First-principles data

monoclinic PdLiNaF5 [C2/c] by r2SCAN shifted to the HSE06 gap -> n(0) 1.68, ion-clamped dielectric constant 2.83, refractive index at 589 nm 1.79, birefringence in the long-wavelength limit 0.323, Δn at 589 nm 0.539, direct absorption edge (α = 1 μm⁻¹) 2.88 eV
Cs2Pb2UTe6 [C2/m] by r2SCAN shifted to the HSE06 gap with spin–orbit coupling -> n(0) 2.88, ion-clamped dielectric constant 8.31, refractive index at 589 nm 3.22, birefringence in the long-wavelength limit 0.582, Δn at 589 nm 0.625, direct absorption edge (α = 1 μm⁻¹) 1.32 eV
C4H5N2O3P [P21/c] by r2SCAN+rVV10 shifted to the HSE06 gap -> n(0) 1.68, ion-clamped dielectric constant 2.82, refractive index at 589 nm 1.71, birefringence in the long-wavelength limit 0.285, Δn at 589 nm 0.316, νd 32
monoclinic Ac2HoRb3Te6 [C2/m] by r2SCAN+rVV10 shifted to the HSE06 gap -> n(0) 2.36, ion-clamped dielectric constant 5.58, refractive index at 589 nm 2.59, birefringence in the long-wavelength limit 0.124, Δn at 589 nm 0.201, direct absorption edge (α = 1 μm⁻¹) 2.87 eV